Simulation summary

| crystal | symmetry | system | method | remark | result |
|---|---|---|---|---|---|
| rock-salt thorium monosulphide | - | (110)-oriented surface, 8.0 Å thick | LDA | doubtful | density of states within about 0.2 eV of the Fermi level 1.249 states/eV per atom |
| intermetallic RhNiAl₂ | P4/mmm, No. 123 | - | GGA-PBEsol | - | formation energy -0.87 eV per atom |
| CoCu | P-6m2 | (11-20) surface, 3.7 Å film | r²SCAN | - | net magnetic moment 0.94 μB per atom |
| silicon monophosphide | - | As substituting for P (site 2 of 3) in a sheet, on 1 of 18 sublattice sites | GGA-PBE | - | lattice constant a 3.546 Å; lattice constant b 20.60 Å; height between the outermost atoms 4.889 Å; mean distance from the doped site to its 3 nearest neighbours 2.388 Å; change in area per atom 0.438 % |
| zirconium niobium nitride Zr₂NbN₃ | P3̄m1, No. 164 | (101̄0)-oriented surface, 8.3 Å thick | GGA-PBEsol | - | density of states within about 0.2 eV of the Fermi level 0.556 states/eV per atom |
| Sc3Al2N5 | Immm | - | GGA-PBEsol | - | bulk modulus 227 GPa |
| indium(II) telluride | R3m, No. 160 | 2D form, 2-layer-thick film | vdW-DF-cx | - | mean electron effective mass 0.12 electron masses |
| Al₃Tl₃Se₅Te | Cm, No. 8 | Ge substituting for Al (site 3 of 3), on 1 of 9 sublattice sites | PBE+D3(BJ) | - | substitution energy 1.28 eV |